According to HSE06, ZnTlAlSeS$_2$Te (space group P1, #1) has a formation energy of -0.7 eV per atom.